First-principles data

When LiMg$_2$Zn [Fm$\bar{3}$m] (in the LiMg$_2$Hg lattice) is calculated with MACE-MPA-0 (machine-learned potential), the shear modulus (Hill average) is 15.36 GPa, the Young's modulus (Hill average) is 37.77 GPa, the elastic constant C11 is 30.14 GPa, the elastic constant C12 is 19.86 GPa, the elastic constant C44 is 30.65 GPa and the Poisson's ratio (Hill average) is 0.230.
We ran PET-MAD-S 1.6 (machine-learned potential) on YSi2 [P6/mmm] and found that its shear modulus (Hill average) is 29.20 GPa, its Young's modulus (Hill average) is 78.24 GPa, its elastic constant C11 is 118.0 GPa, its elastic constant C12 is 89.56 GPa, its elastic constant C13 is 42.23 GPa and its elastic constant C33 is 149.4 GPa.